DFT results

TaN (space group P-62m), B trapped at a vacancy of Ta, the lowest of the inequivalent Ta sites, B next to 2 N, including the vacancy's formation, B taken from α-rhombohedral B, removed Ta referred to the pure element / r2SCAN (remark: not checked against measurements) / energy of solution ΔE_sol (ZPE not included) 4.24 eV
cubic CoSi (space group P2_13), B at a vacancy trap on the Si sublattice, B coordinated by 7 Co and 6 Si, vacancy formation energy included, B referenced to α-rhombohedral boron and removed Si to elemental Si / r2SCAN+rVV10 on rescaled r2SCAN geometries (remark: not checked against measurements) / energy of solution ΔE_sol (ZPE not included) 1.68 eV